DFT results

Calculations on an Al atom (in C4H10Al; bonded to 2 C, and to 2 N of the surface) of reacted AlEt3 (split into C4H10Al (on Al and N) and C2H5 (on Al)) on clean AlN(10-10) surface (adsorbed at an areal density of 1.08/nm²) with HSE06 ΔSCF on r2SCAN+rVV10 geometries (remark: its lab check passed, but had no case like this; other products may be lower) yield a ΔE_B(Al 2p3/2) relative to the substrate line of 0.98 eV.
With RPBE ΔSCF on r2SCAN+rVV10 geometries, we obtain for an Al atom (bonded to 3 H and N) of intact adsorbed AlH3(NMe3) on Ir(111), with a quarter layer of O in fcc hollows (2×2) (coverage 0.98 per nm²) (remark: not checked against measurements; at best metastable, as a reacted form is lower) a core-level Al 2p3/2 binding-energy shift (relative to Al bonded to 3 H and N in gaseous AlH3(NMe3), after adding the adsorbate-free surface's work function) of -0.86 eV.
Calculations on an Al atom (in AlCl2; bonded to 2 Cl, and to 2 N and Ga of the surface) of reacted AlCl3 (split into AlCl2 (on Ga and N) and Cl (on Ga)) on clean GaN(10-10) surface (adsorbed at an areal density of 1.01/nm²) with r2SCAN ΔSCF on r2SCAN+rVV10 geometries (remark: not checked against measurements; other products may be lower) yield a ΔE_B(Al 2p3/2) relative to Al bound to 3 Cl in AlCl₃(g) of -2.87 eV, an initial-state part of BE(Al 2p3/2) − BE(2p3/2 of Al bonded to 3 Cl in AlCl₃ gas) of -1.06 eV and an Al 2p3/2 core-level shift minus its initial-state part, relative to Al bonded to 3 Cl in gas-phase AlCl₃ of -1.81 eV.
With PBEsol ΔSCF on r2SCAN+rVV10 geometries, we obtain for an Al atom (in C2H6Al; bonded to 2 C, and to Al of the surface) of the adsorbed product of the step AlMe3 → AlMe2* + Me* on clean Al(111) (adsorbed at an areal density of 0.91/nm²) (remark: not checked against measurements; the product may have lower forms) a core-level Al 2p3/2 binding-energy shift (relative to Al bonded to 3 C in gaseous AlMe3, after adding the adsorbate-free surface's work function) of -2.66 eV.
With HSE06 ΔSCF on r2SCAN+rVV10 geometries, we obtain for an Al atom (bonded to 3 H and N, and to O of the surface) of intact adsorbed AlH3(NEtMe2) on hydroxylated alpha-phase Al₂O₃ (0001) with 15.3 × 10¹⁴ bridging OH groups per cm² (adsorbed at an areal density of 0.73/nm²) (remark: its lab check passed, but had no case like this) a ΔE_B(Al 2p3/2) relative to the substrate line of -0.11 eV.